r2SCAN ΔSCF on r2SCAN+rVV10 geometries run on α-cristobalite SiO2 (101) with silanol number α_OH = 4.9 nm⁻² (single silanols), N atom (in C6H19AlN3; bonded to 2 C and Al) of reacted Al(NMe2)3 (turned into C6H19AlN3 (with H from the slab, on O)), 0.61 nm⁻² coverage (remark: its lab check passed, but had no case like this; other products may be lower) finished: BE(N 1s) relative to E_vac of the surface prior to adsorption (single-line experimental calibration) = 403.26 eV
hybrid DFT (HSE06) run on tetragonal PbTiO3 (P4mm), interstitial Mo (remark: a lower state may be missing; less sure for a partly filled d or f shell; an unsure finite-size correction; the host's gap is unsure; this method missed its lab check) finished: (+6/+5) thermodynamic transition level above the valence band edge = 0.68 eV, (+6/+5) thermodynamic transition level below the conduction band edge = 2.46 eV
one-shot HSE06 on r2SCAN+rVV10 orbitals and geometries run on freestanding (111)-oriented ZrO2 thin film 5 cation layers thick, cut from the ferroelectric orthorhombic Pca2_1 phase, P ∥ c, F⁻(ads) on the P+ face and H⁺(ads) on the P− face, 1 of each per 46 Å² cell (remark: not checked against measurements; sensitive to the arrangement of H; the k-mesh can miss a band edge) finished: electron affinity from the bulk CBM at the positive polar surface = 2.73 eV, electron affinity χ of the negatively poled surface, referenced to the bulk conduction band minimum = 1.60 eV
DD-RSH-CAM run on HfO4Zr (Cmmm), point defect Pb(Hf) (remark: spin-orbit coupling matters here, and is left out) finished: (0/-2) thermodynamic transition level above the valence band edge = 3.70 eV, (0/-2) thermodynamic transition level below the conduction band edge = 2.75 eV
optB88-vdW//rev-vdW-DF2 run on loss of one Cl atom from adsorbed MoCl4 to the Mo(110) surface, leaving MoCl3* and Cl*, at an oxygen precoverage of 10.7 atoms per nm², lateral cell area: 1.12 nm² (remark: the same calculation in rev-vdW-DF2 missed its lab check on clean surfaces' barriers; it may split as it lands; a ligand has nearly left the adsorbed molecule; the layer has a lower arrangement that the search missed) finished: intrinsic activation energy of the surface step, from the adsorbed reactant = 0.04 eV
HSE06 on r2SCAN geometries run on amorphous In-Ga-Zn oxide (In:Ga:Zn = 2:3:1), Zn atom (bonded to 4 O; 3.46 Å from the defect) at an O vacancy holding two H (charge +2; as one H on metal and a hydroxyl; the missing O was bonded to 1 In and 2 Ga; nearest metals Ga at 2.0 Å, In at 2.0 Å, Ga at 2.5 Å, Zn at 3.5 Å and Ga at 3.5 Å) (remark: such values missed their lab check; a learned potential made the glass) finished: ⁶⁷Zn NQCC (C_Q) = 24.4 MHz
rev-vdW-DF2 on r2SCAN+rVV10 geometries run on amorphous Si30B8O72 (borosilicate glass, 4 B : 15 Si), reaction B-O + HF → B-F + H-O of one molecule with one B-O bond, at a representative 1.36 Å B–O bond, attacked B coordinated by 3 O, leaving O by 1 B and 1 Si, B–O–Si angle 145° (remark: barely checked against measurements; the glass is a bond-switching model; probably about 0.2 eV too low, to judge by coupled cluster on molecules; the attacked bond doesn't fully break) finished: saddle-point energy (isolated molecule + pristine glass taken as zero) = 0.65 eV, E_a (from the molecule's lowest state next to the bond) = 1.05 eV
RPBE ΔSCF on r2SCAN+rVV10 geometries run on Ru(0001) surface with a 1/4 ML p(2×2) oxygen adlayer in hcp hollow sites, C atom (bonded to N and 3 C) of intact adsorbed tBuNH2, 0.99 nm⁻² coverage (remark: not checked against measurements; the hole is probably overscreened in this small cell) finished: core-level C 1s binding-energy shift (relative to C bonded to N and 3 C in gaseous tBuNH2, after adding the adsorbate-free surface's work function) = -0.33 eV
DFT (r2SCAN) run on a-InGaZnO4 obtained at a quenching rate of 3 K ps⁻¹, O atom (bonded to 2 In and 1 Ga at 1.90 to 2.13 Å), undefected host, quenched structure no. 4 (remark: such values missed their lab check; a learned potential made the glass) finished: ¹⁷O quadrupolar coupling constant C_Q = 5.68 MHz, η_Q = 0.42
r2SCAN+rVV10 run on a rearranged form of amorphous Si3N4 with NH2 and NH, after replacing 1.7 NH2 per nm² by Cl, 1.16 nm² cell (remark: one patch of a glass that a learned potential made) finished: valence band maximum of the slab's upper half relative to vacuum = -5.60 eV, lowest unoccupied state in the upper half of the slab, referenced to the vacuum level = -1.22 eV
DFT (PBEsol) run on wurtzite-structure AlN containing 33.3 at.% calcium and 16.7 at.% tantalum relative to total cations, zero stress, one Al24Ca16Ta8N48 special quasirandom structure (SQS), single-domain (remark: the same calculation in r2SCAN+rVV10 missed its lab check; uncertain, as one strain is very soft; functionals disagree widely) finished: 33 component of the piezoelectric strain tensor d = 40.1 pm/V
rev-vdW-DF2 run on surface reaction NH3_ads + F_ads → NH2_ads + HF_ads on Si-terminated CoSi2(111) finished: r(N···H) of the scissile bond in the transition structure = 1.80 angstrom, hydrogen-fluorine distance in the activated complex (bond being formed) = 0.96 angstrom, ν‡ (magnitude of the imaginary frequency, fixed slab) = 94 cm⁻¹, total net Bader charge of the adsorbed species in the TS geometry = -0.74 e, change in forward activation energy on including zero-point energy = -0.09 eV
ωB97X-D3(BJ) run on gaseous WCl2Br⁺, triplet, cation of: bromodichlorotungsten (remark: a ground state's spin is unsure) finished: Hirshfeld partial charge on tungsten = 0.69 e, Hirshfeld charge on each Cl atom = 0.10 e, Hirshfeld partial charge on bromine = 0.12 e, net Hirshfeld spin population at the W site = 1.79, Hirshfeld ρ_s per Cl atom = 0.02, net Hirshfeld spin population at the Br site = 0.16
LC-ωPBE-D3(BJ)/SMD//B3LYP-D4 with no outer waters run on aqueous equilibrium [Fe(H2O)6]²⁺ + C2H4O7P2⁴⁻ ⇌ [Fe(C2H4O7P2)(H2O)4]²⁻ + 2 H2O, ligand, in any protonation state: 1-hydroxyethane-1,1-diphosphonate (remark: the same calculation in ωB97M-V/SMD missed its lab check; the method's mean absolute error on like measurements is 8.8 log units) finished: log stability constant (log₁₀ K) at 25 °C = 29.5
optB88-vdW//PBE0-D3(BJ) run on the gas-phase reaction Al(Me-amd)Cl2 → Al(CH3NC(CH3)NCH2)Cl2 + H, Me-amd: N,N'-dimethylacetamidinate (remark: not checked against measurements) finished: Δ_rH(298 K) = 353.0 kJ/mol
hybrid DFT (HSE06) run on Pd13Tl9 (P-3m1), at the r2SCAN equilibrium geometry finished: average Fermi velocity = 6.48 ×10⁵ m/s